Computed values

Formula; Symmetry; Method; Spin splitting ΔE_VB [meV]; VB spin-splitting coefficient α [eV Å]; Conduction-band spin splitting [meV]; CB spin-splitting coefficient α [eV Å]
Ba₃B₂O₆; C2/m; r²SCAN + spin-orbit coupling; 0.00; 0.00; 0.00; 0.00
YO(NO3); Pcca; r²SCAN + spin-orbit coupling; 0.00; 0.00; 0.00; 0.00